First-principles data

Calculations on tetragonal BaSrCa<sub>2</sub>Sb<sub>2</sub>O (I4mm) with MS2 yield a formation energy of -1.7 eV/atom.

With DFT-PBEsol, we obtain for orthorhombic LiNaNb<sub>2</sub>O<sub>6</sub> (Pmm2) a formation energy of -2.6 eV/atom.

Calculations on AlSe (Pnnm) with DFT-PBEsol (remark: without LO-TO splitting) yield a highest-frequency Γ mode without LO–TO splitting of 431 cm-1.

With DFT-r2SCAN, we obtain for trigonal ZrTa<sub>2</sub>Rh<sub>9</sub> (P-3m1) (+1% strain applied along the [11-20] axis) a computed E<sub>g</sub> of 0.0 eV.

Calculations on hexagonal Re<sub>3</sub>SnGe<sub>2</sub> (P6/mmm) with SevenNet-l3i5 (machine-learned potential) yield a minimum optical phonon frequency ω<sub>min</sub> at the Γ point (imaginary modes negative) of -78.65 cm-1.

Calculations on Ga2Al5P4Sb3 (R3m) (+3% biaxial strain in the (11-20) plane) with DFT-r2SCAN yield a unit cell dimension a of 4.151 Å, a c of 72.28 Å, a mass per unit volume of 3.609 g/cm3, a ⟨d<sub>NN</sub>⟩ of 2.476 Å, a minimum first-shell coordination distance d<sub>min</sub> of Sb of 2.597 Å and a maximum distance from Sb to its first-shell neighbors of 2.730 Å.

With DFT-HSE06, we obtain for rhombohedral LiHF<sub>2</sub> (R-3m) a computed E<sub>g</sub> of 10.7 eV.

Calculations on FeMnPt3Ni4 (Imm2) with DFT-PBEsol yield a volume of 12 Å3/atom.